Computed values

Crystal, Symmetry, Theory, Distance between the nearest calcium and silver atoms [Å], Distance between the nearest calcium and indium atoms [Å], Distance between the nearest magnesium and silver atoms [Å]
CaMgAgIn, F-43m, r2SCAN, 3.11, 3.11, 3.11